Calculated properties

When TiTaAlC (#186) is calculated with PET-MAD-S 1.6 (machine-learned potential), the heat of formation is -0.75 eV per atom.

We ran DFT-PBEsol on MgGeN2 (#160) and found that its cell volume per atom is 12.0 Å^3/atom.

We ran DFT (LDA) on the (100) facet of Cs2S3 (#36) (11.4 Å thick film) and found that its conduction band minimum below the vacuum level is 3.00 eV.

We ran DFT-PBE on Au (Fm-3m) and found that its ρ is 18.23 g/cm3 and its Au–neighbour distance averaged over the 12 closest atoms is 2.938 angstrom. Experimentally, Au (Fm-3m) has a density of 19.3 g/cm³ (pure).

When the (100) facet of Nb2MoN3 (#63) (8.8 Å thick film) is calculated with r2SCAN+D3(BJ)-ATM (remark: doubtful: it includes the strain energy of another functional's geometry), the specific surface energy is 2.92 J/m².

We ran DFT-PBE on a neutral vacancy on the Mo sublattice (6-fold site) in Mo3B2 (#127) (B-rich environment, 30 atoms per supercell) and found that its defect formation energy is 1.99 eV.

We ran DFT-PBEsol on a neutral N vacancy (next to 2 Sc and 4 Y) in Y2Sc2InN5 (C2/m) (30-atom cell, from the pure elements) and found that its defect formation energy is 3.82 eV.

We ran PET-OMAD-S+D3(BJ) (machine-learned potential) on a neutral Al-on-Ga antisite (site 4 of 4) in In3Ga4AlAs8 (Pm) (32-atom cell, from the pure elements) and found that its defect formation energy is -0.19 eV.

When Ga replacing Sn in TiSnS2Te2 (#156) (1/4 substitution) is calculated with optB88-vdW (remark: doubtful), the DOS near EF (about ±0.4 eV) is 0.380 states/eV per atom.

We ran DFT (LDA) on the (110) facet of Mn2ZnAl (#123) (3.8 Å thick film) and found that its net magnetization is 1.63 Bohr magnetons per atom.

When the (110) facet of CsKF2 (#123) (11.4 Å thick film) is calculated with r2SCAN+D3(BJ), the conduction band minimum below the vacuum level is 0.30 eV.

When Ti2HfCN2 (#71) is calculated with PET-MAD-S 1.6 (machine-learned potential), the frequency of the lowest Γ-point optical mode (negative values denote imaginary frequencies) is 164.2 cm^-1.

When Hf2Sn3S5Se5 (P3m1) is calculated with PBE+D3(BJ), the direction-averaged hole mass mh (harmonic mean) is 0.334 m₀.

When Ge3Si3C2 (#160) is calculated with PW91, the DOS near EF (about ±0.4 eV) is 0.125 states/eV per atom.

When Sc3GaO6 (#146) is calculated with DFT (LDA) (remark: doubtful: it includes the strain energy of another functional's geometry), the heat of formation is -3.45 eV per atom.

When HfTiO4 (#13) is calculated with MACE-MPA-0 (machine-learned potential), the cell volume per atom is 13.0 Å^3/atom.

We ran rev-vdW-DF2 on a sheet of alpha-SnO (P4/nmm) (2 layers) and found that its conduction band minimum below the vacuum level is 3.55 eV. In the lab, SnO (P4/nmm) shows an electron affinity of 3.8 eV (printed film about 4 nm thick, UPS).

When HfWO4 (#123) is calculated with DFT-PBEsol, the DOS near EF (about ±0.4 eV) is 0.613 states/eV per atom.

When Co2NiSi6 (I4/mmm) is calculated with r2SCAN+rVV10 (remark: doubtful: it includes the strain energy of another functional's geometry), the heat of formation is -0.44 eV per atom.

When C replacing N (next to 4 Nb and 2 Ta) in TaNbN2 (#25) (x_C = 25%) is calculated with SCAN, the DOS near EF (about ±0.4 eV) is 0.325 states/eV per atom.

When the (110) surface of ScAu2In (Fm-3m) (4.7 Å film) is calculated with PET-MAD-S 1.6 (machine-learned potential), the specific surface energy is 0.98 J/m².

When Zn replacing Pd (12-fold site) in Pd5CdAs (#123) (x_Zn = 10%) is calculated with DFT-PBEsol, the DOS near EF (about ±0.4 eV) is 0.263 states/eV per atom.

When the (0001) facet of CaMg2Sb2 (#164) (22.4 Å thick film) is calculated with HSE06@PBE, the conduction band minimum below the vacuum level is 2.46 eV.

We ran DFT-PBE on Na3Cl2I (#164) and found that its elastic stiffness c13 is 13.21 GPa, its elastic stiffness c33 is 32.68 GPa, its elastic stiffness c44 is 12.73 GPa, its ν_VRH is 0.260, its polycrystalline longitudinal elastic wave velocity vl is 3.589 km/s and its transverse elastic wave velocity in the polycrystal is 2.045 km/s.

When Bi replacing Se (site 1 of 3) in a sheet of PdTa2S3Se3 (1/9 substitution) is calculated with DFT (LDA) (remark: doubtful: it includes the strain energy of another functional's geometry), the substitution energy is 1.35 eV.

We ran DFT-PBE on Y2ScInN4 (I-4m2) and found that its a-axis length is 4.793 angstrom and its c lattice constant is 9.464 angstrom.

When Al2CO (#160) is calculated with DFT-r2SCAN, the calculated band gap Eg is 0.00 eV.

We ran DFT-r2SCAN on Cd replacing Sn (3-fold site) in Sn4As3 (#166) (1/16 substitution) (remark: doubtful: it includes the strain energy of another functional's geometry) and found that its substitution energy is 0.08 eV.

When neutral antisite Mg on the Cd sublattice in Ni3Sn-type Mg3Cd (Cd-rich environment, 24 atoms per supercell) is calculated with r2SCAN+D3(BJ) (remark: doubtful: it includes the strain energy of another functional's geometry), the defect formation energy is 0.46 eV.

We ran DFT-PBEsol on MgCd3Se2TeS (#6) and found that its S–neighbour distance averaged over the 4 closest atoms is 2.522 angstrom.

We ran DFT-PBEsol on a neutral P vacancy (site 2 of 3) in GaAlPAs (Pmm2) (24-atom cell, from the pure elements) (remark: doubtful: the cells may differ in a second way, such as a distortion that only some of them made, so their differences needn't come from the stated change) and found that its defect formation energy is 3.28 eV.

When a sheet of GeSb2Se2Te2 (R3m) (2 layers) is calculated with DFT-PBE (remark: doubtful), the VBM depth below vacuum is 4.33 eV.